Q: What does optB88-vdW//rev-vdW-DF2 give for the reaction SiH4* → SiH3* + H* on Mo(110) precovered with 2.9 (CH3)3CN per nm² (1.75 nm² cell) (remark: the same calculation in rev-vdW-DF2 missed its lab check on clean surfaces' barriers; the clean surface's cell may differ in width; the clean surface's value is doubtful)?
A: The energy of the transition state less that on the clean surface, both relative to the gas is 0.36 eV.

Task: estimate the r2SCAN+rVV10//rev-vdW-DF2 result for the reaction Ru(cymene)(tmm)* + O* → Ru(cymene)* + CH2C(CH2)CH2O* on Ru(0001) precovered with 7.5 O per nm² (1.59 nm² cell, cymene: p-cymene, tmm: trimethylenemethane) (remark: the same calculation in rev-vdW-DF2 missed its lab check on clean surfaces' barriers; the clean surface's value is doubtful; only an estimate, as no saddle converged; the clean surface's cell may differ in width).
Answer: energy of the transition state less that on the clean surface, both relative to the gas 0.65 eV